Calculated properties

Task: estimate the r2SCAN+rVV10 result for the reaction N-H* + SiH2Cl2 → N-SiH2Cl* + HCl (first ligand exchange) on (0001) surface of β-Si3N4 covered by 6.0 NH2 and 6.0 NH per nm² (slab model with a 1.50 nm² lateral cell).
Answer: length of the new Si-N bond in the product 1.69 Å

Q: What does r2SCAN+rVV10 give for the reaction OH* + benzotriazole → C6H4N3* + H2O on amorphous SiO2 with 4.1 OH per 100 Å² of surface (1.45 nm² of surface per supercell) (remark: one patch of a glass that a learned potential made; the slab has a lower form)?
A: The length of the new Si-N bond in the product is 1.78 Å.